Computed values

Task: estimate the DFT (r2SCAN) result for CoAl (Pm-3m) (relaxed [111] tensile loading at a fixed hydrostatic pressure of 8 GPa, with the pressurized crystal as the stress and strain reference) (remark: not checked against measurements; run without spin, though a magnetic state lies lower at the highest stress).
Answer: ideal tensile strength (first peak of the true stress) 39.0 GPa and engineering tensile strain at the peak stress 27.5 %

Task: estimate the HSE06-D3(BJ)//r²SCAN+rVV10 result for the reaction ZrH3* + F* → Zr vacancy + ZrH3F(g) at a top Zr atom (originally bonded to 6 F) on amorphous ZrF4 (1.39 nm² cell) (remark: not checked against measurements; one site of one small amorphous model).
Answer: desorption energy of the etch product 3.93 eV

Task: estimate the harmonic transition-state theory on optB88-vdW//rev-vdW-DF2 result for the reaction Al(CH3)3* → Al(CH3)2* + CH3* on Al-terminated θ-CuAl2(001) precovered with 2.2 hfac per nm² (1.83 nm² cell, hfac: hexafluoroacetylacetonate) (remark: the same calculation in rev-vdW-DF2 missed its lab check on clean surfaces' barriers; the layer rearranges into a lower form than its reference; the surface itself rearranges; the layer has a lower arrangement that the search missed; counts from the reactant's rearranged layer; the search may have missed a lower arrangement of the layer).
Answer: log10 of the backward rate constant in s⁻¹ (300 °C, per site at unit coverages) 4.1

Task: estimate the LDA on r²SCAN+rVV10 geometries result for an antipolar Pbca ZrO2 (011) slab in vacuum (3 cation layers) (indexed with a = 10.1 Å, b = 5.3 Å, c = 5.1 Å, no adsorbates) (remark: not checked against measurements; the film left that phase as it relaxed, and what it became depends on the search).
Answer: excess energy per surface area (mean of both faces, relative to the crystal) 1.478 J/m² and energy relative to the bulk monoclinic (P21/c) phase 1159.0 meV per cation

Task: estimate the DFT (r2SCAN) result for a Zn atom (bonded to 5 O; 3.39 Å from the defect) at an O vacancy holding one H (charge -1; as H on metal; the missing O was bonded to 1 In and 3 Zn; nearest metals Zn at 1.9 Å, Zn at 2.0 Å, Zn at 2.1 Å, In at 2.2 Å and Zn at 3.1 Å) in non-crystalline In-Zn oxide of metal composition In:Zn = 1:3 (remark: such values missed their lab check; a learned potential made the glass; it may ionize in a larger cell; metals trap two of the electrons, and in HSE06 such forms are almost never as stable as charge +1).
Answer: quadrupole coupling C_Q of ⁶⁷Zn 19.9 MHz and field-gradient asymmetry η 0.77

Task: estimate the DFT (r2SCAN) result for Pd2Si (P-62m) (structure type Fe2P, shear plane (11-20), shear direction [0001], other σij = 0).
Answer: lowest phonon frequency (of the zone-centre optical modes, negative if imaginary, at 14% shear strain) 1.03 THz

Q: What does r²SCAN molecular dynamics give for one impact of a neutral 50 eV Ar atom on GaN(0001), with three Cl for every four top Ga atoms (incident along the normal, aimed at a point 0.1 Å from the highest atom, which is Cl, on a line that passes 0.13 Å from Cl 2.1 Å above the top and 0.40 Å from Ga at the top, slab at 0 K, depths below the host's highest atom, negative above it) (remark: one trajectory, not a mean)?
A: The kinetic energy of the projectile (at 42.9 fs) is 2.04 eV, the kinetic energy of the projectile (at 62.2 fs) is 2.00 eV, the kinetic energy of the projectile (at 82.4 fs) is 1.97 eV, the kinetic energy of the projectile (at 103.3 fs) is 2.09 eV and the kinetic energy of the projectile (at 124.3 fs) is 2.21 eV.

Task: estimate the DFT (r2SCAN) result for an O atom (bonded to 2 Ga and 1 Zn; 3.41 Å from the defect) at an O vacancy with one H 3.9 Å away (charge -1; as H on metal; the missing O was bonded to 1 In and 2 Ga; the metals nearest to the vacant site are In at 1.4 Å, Ga at 1.7 Å, Zn at 2.2 Å, Ga at 2.8 Å and Zn at 3.6 Å) in amorphous oxide with a metal composition of In:Ga:Zn = 1:2:1 (remark: such values missed their lab check; a learned potential made the glass; metals trap two of the electrons, and in HSE06 such forms are almost never as stable as charge +1).
Answer: quadrupole coupling C_Q of ¹⁷O 4.75 MHz and field-gradient asymmetry η 0.73

Q: What does CCSD(T)//ωB97X-D3(BJ) give for dissociative electron attachment to gas-phase MgH(NiPr2) producing MgH⁻ and NiPr2 (remark: not checked against measurements)?
A: The thermochemical threshold energy at 0 K is 2.35 eV.

Task: estimate the TASK result for an O vacancy near the interface of SiO2 on the polar faces of 4H-SiC (model 3) (4.4 Å into the amorphous SiO2 from interface 2, the C face, (000-1), of 4H-SiC against SiO2, at a site bonded to 2 Si) (remark: one site in one model; a metastable level in HSE06; the same calculation in HSE06 missed its lab check).
Answer: transition level above valence band of 4H-SiC (+2/+1) 0.04 eV

Q: What does DFT (r2SCAN) give for a Ga atom (bonded to 4 O and 1 H; to 4 O without the defect; 1.78 Å from the defect) at an O vacancy holding one H (charge -1; as H on metal; the missing O was bonded to 2 Ga and 1 Zn; nearest metals Ga at 1.4 Å, Ga at 1.8 Å, Zn at 2.8 Å, Ga at 3.2 Å and Ga at 3.3 Å) in non-crystalline Ga-Zn oxide of metal composition Ga:Zn = 5:1 (remark: not checked against measurements; a learned potential made the glass; metals trap two of the electrons; without the cell's charged background, about 0.2 eV higher per unit of positive charge; with the core hole its sign may differ)?
A: The initial-state Ga 1s binding-energy shift (relative to its element's mean in the defect-free film) is -0.03 eV and the initial-state Ga 1s binding-energy shift (relative to the same atom without the defect) is -0.18 eV.

Q: What does r²SCAN + transition-state theory with a kT/h prefactor give for a silicon dangling bond back-bonded to three silicon atoms near the interface of HfSiO4 with Si(001) (0.5 Å into the Si from interface 2, the lower (001) face of Si against HfSiO4, total charge 0, reaction: Si-H + HF → Si-F + H2) (remark: one path at one site in one model; not checked against measurements)?
A: The log10 of the zero-point-corrected forward rate per second (at 125 °C) is -3.6, the log10 of the zero-point-corrected forward rate per second (at 400 °C) is 3.4, the log10 of the zero-point-corrected reverse rate per second (at 125 °C) is -11.8 and the log10 of the zero-point-corrected reverse rate per second (at 400 °C) is -1.5.

Task: estimate the DFT (r2SCAN) result for a Ge dangling bond (backed by three Si) near the interface of SiO2 on relaxed Si0.75Ge0.25(001) (0.5 Å into the Si0.75Ge0.25 from interface 2, total charge 0, reaction: Ge• + H2O → Ge-OH + H) (remark: one path at one site in one model; the released atom ends up bonded, not free; an end point may not be fully relaxed; the products have a lower arrangement; not checked against measurements).
Answer: energy of the final state relative to the neutral dangling bond alone and H2O in the gas 1.01 eV

Q: What does ωB97M-V//ωB97X-D3(BJ) give for the gas-phase dissociation Ni(OH)(hfac)⁻ → Ni(OH)⁻ + hfac (hfac: hexafluoroacetylacetonato) (remark: not checked against measurements; a ground state's spin is unsure)?
A: The dissociation energy at 0 K is 5.41 eV.

Q: What does hybrid DFT (HSE06) give for the point defect Ge_Hf in ordered Hf0.5Zr0.5O2 (Pc) (net spin moment: 0 μB for charge 0, 1 μB for charge -1) (remark: one charge is never the lowest (negative U); such energies were too low in their lab check)?
A: The vertical photoionization energy (electron release from charge -1) is 3.28 eV.

Q: What does DD-RSH-CAM give for the point defect Mo_i in monoclinic HfO2 (P2_1/c)?
A: The distance from the Mo atom to its nearest neighbour, O (charge -1) is 2.11 Å and the distance from the Mo atom to its nearest neighbour, O (charge -2) is 2.15 Å.